BeZnSi2As4 (I-4, No. 82) by DFT (r2SCAN) -> calculated E_gap 1.42 eV
AlSiS3 (P-31m, No. 162) by hybrid DFT (HSE06) -> volume 19.2 Å³ per atom
Pt5Ge (P-1, No. 2) by hybrid DFT (HSE06) -> calculated E_gap 0.00 eV
Mg2CoSn (P6_3/mmc, No. 194) by BLYP (remark: doubtful: it includes the strain energy of another functional's geometry) -> ΔHf -0.08 eV/atom